Simulation summary

- the gas-phase oxidative addition PtCl2(CO) + H2S → PtH(SH)Cl2(CO): ωB97M-V//ωB97X-D3(BJ) Eckart tunneling factor at the highest transition state (100 °C) 1, Eckart tunneling factor at the highest transition state (200 °C) 1, Eckart tunneling factor at the highest transition state (300 °C) 1, Eckart tunneling factor at the highest transition state (400 °C) 1
- gas-phase ligand-exchange reaction MoO₂Br₂ + TiCl₄ → MoO₂BrCl + TiBrCl₃: ωB97M-V//ωB97X-D3(BJ) Eckart tunneling factor at the highest transition state (100 °C) 1, Eckart tunneling factor at the highest transition state (200 °C) 1, Eckart tunneling factor at the highest transition state (300 °C) 1, Eckart tunneling factor at the highest transition state (400 °C) 1
- homogeneous gas-phase protolytic reaction between MoO₂(CH₃O)Cl and CH₃OH producing MoO₂(CH₃O)₂ and HCl: ωB97M-V//ωB97X-D3(BJ) Eckart tunneling factor at the highest transition state (100 °C) 1.3, Eckart tunneling factor at the highest transition state (200 °C) 1.2, Eckart tunneling factor at the highest transition state (300 °C) 1.1, Eckart tunneling factor at the highest transition state (400 °C) 1.1
- gas-phase oxidative addition MoHCp(CO)2 + CH3OH → MoH2(CH3O)Cp(CO)2: ωB97M-V//ωB97X-D3(BJ) Eckart tunneling factor at the highest transition state (100 °C) 2.2, Eckart tunneling factor at the highest transition state (200 °C) 1.7, Eckart tunneling factor at the highest transition state (300 °C) 1.4, Eckart tunneling factor at the highest transition state (400 °C) 1.3
- the gas-phase silylation IrCl3 + SiHCl3 → Ir(SiCl3)Cl2 + HCl: ωB97M-V//ωB97X-D3(BJ) Eckart tunneling factor at the highest transition state (100 °C) 1, Eckart tunneling factor at the highest transition state (200 °C) 1, Eckart tunneling factor at the highest transition state (300 °C) 1, Eckart tunneling factor at the highest transition state (400 °C) 1
- gas-phase abstraction Co(Me-amd)2 + CH3 → Co(CH3NC(CH2)NCH3)(Me-amd) + CH4, Me-amd: N,N'-dimethylacetamidinate: ωB97M-V//ωB97X-D3(BJ) Eckart tunneling factor at the highest transition state (100 °C) 9.9, Eckart tunneling factor at the highest transition state (200 °C) 3.8, Eckart tunneling factor at the highest transition state (300 °C) 2.4, Eckart tunneling factor at the highest transition state (400 °C) 1.9
- homogeneous gas-phase protolytic reaction between HfH₂(CH₃O)₂ and H₂ producing HfH₃(CH₃O) and CH₃OH: ωB97M-V//ωB97X-D3(BJ) Eckart tunneling factor at the highest transition state (100 °C) 1, Eckart tunneling factor at the highest transition state (200 °C) 1, Eckart tunneling factor at the highest transition state (300 °C) 1, Eckart tunneling factor at the highest transition state (400 °C) 1
- homogeneous gas-phase protolytic reaction between GeH₂Cl₂ and H₂ producing GeH₃Cl and HCl: ωB97M-V//ωB97X-D3(BJ) Eckart tunneling factor at the highest transition state (100 °C) 1.7, Eckart tunneling factor at the highest transition state (200 °C) 1.4, Eckart tunneling factor at the highest transition state (300 °C) 1.2, Eckart tunneling factor at the highest transition state (400 °C) 1.2